Calculated properties

formula, functional, molecular dipole [D], "highest occupied molecular orbital eigenvalue, ε_HOMO [eV]", computed HOMO-LUMO separation [eV], ZPE [kJ mol⁻¹], standard-state entropy at 298 K [J/(mol K)], wavenumber of the strongest IR-active mode in the harmonic approximation [cm-1]
gaseous [Hf(NHMe)4]2, PBE0-D3(BJ), 1.40, -5.88, 5.39, 1132.5, 824, 2973